{"formula": "Ba2PtSi", "sg": "Amm2", "case": "Cs substituting for Ba (next to 6 Ba, 3 Pt and 4 Si), 1 in 16", "xc": "r2SCAN meta-GGA", "ΔE_sub [eV]": 1.1}
{"formula": "Cd3STe2", "sg": "P1", "case": "Sb substituting for Te (site 2 of 4), 1 in 8", "xc": "MS-PBEl", "remark": "doubtful: it includes the strain energy of another functional's geometry", "ΔE_sub [eV]": 1.5}
{"formula": "O1-NiO2", "sg": "P-3m1", "case": "Pd substituting for Ni, 1 in 18", "xc": "r2SCAN+rVV10", "ΔE_sub [eV]": 1.7}
{"formula": "rhombohedral Zn6MgSe5Te2", "sg": "R3m, no. 160", "case": "Zn-site Fe (Fe_Zn) (site 2 of 6), 1/18 substitution", "xc": "GGA-PBEsol", "ΔE_sub [eV]": 1.6}
{"formula": "tetragonal CuYBC", "sg": "P4/nmm, no. 129", "case": "Cu-site Ni (Ni_Cu), 1/8 substitution", "xc": "r2SCAN meta-GGA", "ΔE_sub [eV]": -0.5}
{"formula": "rhombohedral Y8SiSe3S4", "sg": "R-3m, no. 166", "case": "Se-site Te (Te_Se), 1/6 substitution", "xc": "HSE06 hybrid DFT", "ΔE_sub [eV]": 1.2}
{"formula": "Cu3NbS3Se", "sg": "R3m", "case": "Mg substituting for Cu, 1 in 12", "xc": "r2SCAN+rVV10", "remark": "doubtful: it includes the strain energy of another functional's geometry", "ΔE_sub [eV]": -0.2}
{"formula": "ZrS3", "sg": "P21/m", "case": "Cu substituting for S (site 1 of 3), 1 in 24", "xc": "r2SCAN+D3(BJ)", "ΔE_sub [eV]": 1.5}
{"formula": "Au2Cu", "sg": "I4/mmm", "case": "Pd substituting for Au, 1 in 18", "xc": "r2SCAN meta-GGA", "ΔE_sub [eV]": -0.4}
{"formula": "monoclinic Ti3CN2", "sg": "P21/m, no. 11", "case": "C-site Si (Si_C), 1/4 substitution", "xc": "r2SCAN meta-GGA", "ΔE_sub [eV]": 4.8}
{"formula": "orthorhombic AgYbSe2", "sg": "P212121, no. 19", "case": "Ag-site Pb (Pb_Ag), 1/8 substitution", "xc": "SCAN+rVV10", "remark": "doubtful: it includes the strain energy of another functional's geometry", "ΔE_sub [eV]": 1.3}
{"formula": "TiNiSnS3", "case": "Bi substituting for Sn in a sheet, 1 in 6", "xc": "GGA-PBEsol", "ΔE_sub [eV]": 0.6}
{"formula": "triclinic Al3CaGe", "sg": "P1, no. 1", "case": "Ca-site Sr (Sr_Ca), 1/5 substitution", "xc": "r2SCAN meta-GGA", "remark": "doubtful: it includes the strain energy of another functional's geometry", "ΔE_sub [eV]": -0.2}
{"formula": "Al6Ge5", "sg": "R-3c", "case": "Ru substituting for Al, 1 in 24", "xc": "GGA-PBEsol", "ΔE_sub [eV]": 0.7}
{"formula": "rhombohedral Al7Mg2Ba3", "sg": "R-3m, no. 166", "case": "Al-site Cd (Cd_Al) (6-fold site), 1/28 substitution", "xc": "PET-MAD-S 1.6 (machine-learned potential)", "ΔE_sub [eV]": 0.0}
{"formula": "orthorhombic Na2CsF3", "sg": "Immm, no. 71", "case": "F-site S (S_F) (6-fold site), 1/15 substitution", "xc": "GGA-PBEsol", "ΔE_sub [eV]": 5.4}